{"compound": "In₄BSb₅", "space_group": "No. 44", "system": "(001) in-plane biaxial strain of +1%", "method": "r²SCAN", "lattice constant a [Å]": 4.470, "lattice constant b [Å]": 22.54, "lattice constant c [Å]": 6.263, "density [g/cm³]": 5.677, "mean distance to the nearest neighbour [Å]": 2.629, "shortest distance from In to its first shell of neighbours [Å]": 2.801}